First-principles data

With PBEsol, we obtain for X2-Sc2SiO5 (C2/c) (+1.5% biaxial strain in the (001) plane) a theoretical electronic band gap of 4.5 eV.
With PET-OMat-S (machine-learned potential), we obtain for Ta5Mn4Co (P4/mmm) a lowest zone-centre optic mode frequency (negative when imaginary) of 49.77 cm⁻¹.